DFT results

formula, method, remark, result
single Mn adatom on clean NiSi(010) (Pnma setting with b as the shortest axis), r²SCAN+rVV10, "the thin slab distorts; the surface is metastable, as it has a lower form", distance to the nearest Si atom (at its lowest site) 2.42 Å; height above the clean surface's outermost atom (at its lowest site) 0.89 Å; Bader charge (at its lowest site) 0.66 e; magnitude of its Hirshfeld spin moment (at its lowest site) 4.10 μB
isolated Cr_ad on H:Si(100)-(2×1) (one Si–H bond per dimer atom), r²SCAN+rVV10, -, distance to the nearest Si atom (at the easiest hop's saddle) 2.62 Å; height above the clean surface's outermost atom (at the easiest hop's saddle) -0.95 Å; Bader charge (at the easiest hop's saddle) 0.46 e; magnitude of its Hirshfeld spin moment (at the easiest hop's saddle) 4.78 μB